formula, case, functional, remark, result
the reaction Ru(EtCp)2* + O* → Ru(cyclo[C(CHCH3)CHCHCHCH])(EtCp)* + OH* on Ru(10-11), -, optB88-vdW//rev-vdW-DF2, this method puts whole depositions too far uphill, "surface reaction energy ΔE, each adsorbate in its own cell -2.22 eV"
otherwise clean 2×1-reconstructed Si(001) under an in-plane strain of +1.5%, "reaction SiH2* → SiH* + H* (decomposition of an adsorbed fragment; the group's H moves to a surface Si atom that is bonded to its site) bridging neighbouring atoms of two dimers in one row (Si and Si), periodic surface cell, 2.44 nm²", HSE06-D3(BJ)//r2SCAN+rVV10, not checked against measurements; a bare dimer is flat rather than buckled in some state; on this stretched face a flat dimer may be lower, "energy of reaction to the product, lowest-energy site found -0.38 eV"
the reaction Al(Me-amd)(CH3)2* → Al(Me-amd)(CH3)* + CH3* on Rh(111), "Me-amd: N,N'-dimethylacetamidinate", RPBE//rev-vdW-DF2, this method puts whole depositions too far uphill, "surface reaction energy ΔE, each adsorbate in its own cell -0.21 eV"
reaction Ti(N(CH3)2)2(NH2)* + H* → Ti(N(CH3)2)(NH2)* + HN(CH3)2* on N/Ti-terminated TiN(100), -, r2SCAN+rVV10//rev-vdW-DF2, this method puts whole depositions too far uphill, "surface reaction energy ΔE, each adsorbate in its own cell 0.28 eV"
clean Mo(110) surface, "reaction MoO2Cl2 → MoO2Cl* + Cl* at a full inhibitor layer of ethanol (bound by EtOH → C2H5O* + ½ H2; 5.9 per nm²), less one molecule per cell,, simulation cell cross-section 1.54 nm²", r2SCAN+rVV10, not checked against measurements; the reference layer relaxed to a lower form, reaction energy from the separated reactants to the adsorbed products -4.56 eV
"H-transfer step from adsorbed Ir(CH2CHCH2)(CO)3 to the Ir(211) surface, Ir(CH2CHCH2)(CO)3* → Ir(CH2CCH2)(CO)3* + H*", -, rev-vdW-DF2, this method puts whole depositions too far uphill, "surface reaction energy ΔE, each adsorbate in its own cell -1.12 eV"
fluorine-passivated α-Al2O3(0001) with 15.3 fluorine atoms per nm², "ligand transfer F* + BCl3 → Cl* + BFCl2, which hands Cl to a top Al atom (originally bonded to 3 O and 3 F), 1.37 nm^2 surface supercell", ωB97M-V//r2SCAN+rVV10, not checked against measurements; a surface atom is also pulled from its site, "reaction energy from the separated reactants to the adsorbed products, before desorption 1.66 eV"
the reaction CH2C(C)N* → CH2CC* + N* on Al-terminated Al3Ta(110), -, r2SCAN+rVV10//rev-vdW-DF2, not checked against measurements, "surface reaction energy ΔE, each adsorbate in its own cell 0.41 eV"
"splitting of SiH3SiH2SiH2* into SiH2SiH2* and SiH3* on the silicon-terminated (021) face of ZrSi2 (c the shortest axis, b the longest)", -, r2SCAN+rVV10//rev-vdW-DF2, not checked against measurements, "surface reaction energy ΔE, each adsorbate in its own cell -1.81 eV"
amorphous SiO2 film surface with an areal OH density of 4.1/nm², "reaction O-H* + HfCp2Cl2 → O-Hf(C5H5)2Cl* + HCl (HfCp2Cl2 = dichlorobis(cyclopentadienyl)hafnium) at a full inhibitor layer of bis(dimethylamino)dimethylsilane (bound by SiMe2(NMe2)2 + H* → SiC4H12N* + C2H7N; 2.1 per nm²), simulation cell cross-section 1.45 nm²", ωB97M-V//r2SCAN+rVV10, not checked against measurements; one patch of a glass that a learned potential made; the slab has a lower form, reaction energy from the separated reactants to the adsorbed products 0.58 eV; ΔE_rxn (separated reactants → separated products) 0.77 eV
the reaction W(CH3)Cl5* + H* → WCl5* + CH4* on W(110), -, r2SCAN+rVV10//rev-vdW-DF2, this method puts whole depositions too far uphill, "surface reaction energy ΔE, each adsorbate in its own cell -2.38 eV"
reaction Ti(CH3)* → Ti* + CH3* on Si-terminated C49-TiSi2(021) (axes a < c < b), -, optB88-vdW//rev-vdW-DF2, this method puts whole depositions too far uphill, "surface reaction energy ΔE, each adsorbate in its own cell -0.32 eV"
clean Cu(111) surface, "reaction HfCp2Cl2 → Hf(C5H5)2Cl* + Cl* (HfCp2Cl2 = dichlorobis(cyclopentadienyl)hafnium), simulation cell cross-section 0.88 nm²", rev-vdW-DF2//r2SCAN+rVV10, not checked against measurements, reaction energy from the separated reactants to the adsorbed products -0.37 eV
amorphous SiOₓ with x = 1.5 (modelled as Si44O66), "reaction Si-Si + HF → Si-F + H-Si of one molecule with one Si-Si bond, at one 2.33 Å bond picked as typical, with the attacked Si bonded to 1 O and 3 Si, and the leaving Si to 3 O and 1 Si at angles of 105°, 110° and 115° to the bond", r2SCAN+rVV10, this method missed its lab check on reaction energies; the glass is a bond-switching model, "reaction energy ΔE referenced to the isolated molecule and the bare glass, negative if favorable -0.82 eV"
amorphous HfO2 film surface with an areal OH density of 6.7/nm², "reaction OH* + CF3C2H4SH → C3H4F3S* + H2O, simulation cell cross-section 1.19 nm²", optB88-vdW//r2SCAN+rVV10, not checked against measurements; one patch of a glass that a learned potential made, reaction energy from the separated reactants to the adsorbed products -0.97 eV; ΔE_rxn (separated reactants → separated products) 0.57 eV; energy of desorption of the volatile product 1.55 eV
"bond scission in CNH2* to give NH2* and C* on the RhSi(011) slab terminated by Si atoms (structure type MnP, bulk cell with b < a < c)", -, rev-vdW-DF2, not checked against measurements, "surface reaction energy ΔE, each adsorbate in its own cell 0.05 eV"
reaction Ti(N(CH3)2)2(CH3)Cl* + H* → Ti(N(CH3)2)2Cl* + CH4* on Al-terminated γ-TiAl(110), -, rev-vdW-DF2, this method puts whole depositions too far uphill, "surface reaction energy ΔE, each adsorbate in its own cell -0.11 eV"
FSG dielectric (SiOF) with [F] = 7 at.% (Si36F8O68), "reaction Si-F + HCl → Si-Cl + HF of one molecule with one Si-F bond, local geometry of one 1.58 Å bond selected for an energetically low transition state: target Si 1.58 Å from its F and 1.60, 1.61 and 1.61 Å from its three O, outgoing F linked to 1 Si", r2SCAN on r2SCAN+rVV10 geometries, the same calculation in r2SCAN+rVV10 missed its lab check on reaction energies; the glass is a bond-switching model, "final-state energy relative to the free reactant molecule and pristine glass (by-product in the gas phase, negative if exoergic) 0.67 eV"
reaction cyclo[CH(SiCl3)CHCHCHCH]* → cyclo[CH(SiCl2)CHCHCHCH]* + Cl* on Si-terminated Mo3Si(110), -, RPBE//rev-vdW-DF2, not checked against measurements, "surface reaction energy ΔE, each adsorbate in its own cell -0.90 eV"
a-Si2N2O, "reaction Si-O + NH3 → Si-NH2 + H-O of one molecule with one Si-O bond, one representative site, d(Si–O) = 1.61 Å, ∠Si–O–Si = 122°, attacked Si bound to 3 O + 1 N, leaving O to 2 Si", r2SCAN on r2SCAN+rVV10 geometries, the same calculation in r2SCAN+rVV10 missed its lab check on reaction energies; a learned potential made the glass; other bonds change too; the attacked bond doesn't fully break, "reaction energy ΔE referenced to the isolated molecule and the bare glass, negative if favorable 2.25 eV"
the reaction Al(C2H5)3* + CuCl* → Al(C2H5)3Cl* + Cu* on Al-terminated θ-CuAl2(001), -, RPBE//rev-vdW-DF2, this method puts whole depositions too far uphill; the surface itself rearranges, "surface reaction energy ΔE, each adsorbate in its own cell -0.02 eV"